Calculated properties

Formula, Symmetry, Functional, Remark, Result
Sc3BeAl3Ge2, "P-62m, hexagonal", DFT-r2SCAN, -, bulk modulus 98 GPa; shear modulus 72 GPa; Young's modulus 174 GPa
CsGeTaS5, "P1, triclinic", r2SCAN+rVV10, -, static permittivity 14.4
RbAuH2, "P63/mmc, hexagonal", DFT-r2SCAN, -, energy of formation -0.27 eV/atom
yttrium palladium borocarbide, "I4/mmm, tetragonal", DFT-PBE, -, volume 12.8 Å³/atom
SrCuSi3, "I4mm, tetragonal", anisotropic Eliashberg theory in PBEsol, -, superconducting temperature by anisotropic Eliashberg theory 0.0 K
Mg2PdAg, "Fm-3m, cubic", DFT-r2SCAN, -, volume 16.8 Å³/atom
PbLaLuS4, "Pnma, orthorhombic", "PBEsol, of the electrons alone, at long wavelengths", -, refractive index 2.952; birefringence 0.060
Ba2CdTe, "Fm-3m, cubic", r2SCAN+rVV10, -, density 5.86 g/cm³; energy above competing phases 291 meV/atom; cohesive energy 3.01 eV/atom; states at Fermi level 1.00 per eV per atom
PbCl2-type barium bromide, -, DFT-r2SCAN, -, net moment 0.00 μB/atom
KBe2F5, "P321, trigonal", r2SCAN+rVV10, without LO-TO splitting, top optical phonon 995 cm-1
YPtBe, P213, "a learned potential, which relaxed it where DFT didn't", -, "volume, as a learned potential alone relaxes it 18.05 Å³ per atom; formation energy, as a learned potential alone relaxes it -0.769 eV per atom; energy above rivals, as a learned potential alone relaxes it 132 meV per atom"
Bi2InAlS5, "P3m1, trigonal", HSE06 with spin-orbit coupling, -, share of the conduction edge's spins on one axis in HSE06 50 %; spin splitting at the conduction edge in HSE06 74 meV; band gap with spin-orbit coupling in HSE06 0.45 eV; share of the valence edge's spins on one axis in HSE06 50 %; spin splitting at the valence edge in HSE06 43 meV; Rashba coefficient of the conduction edge in HSE06 1.06 eV Å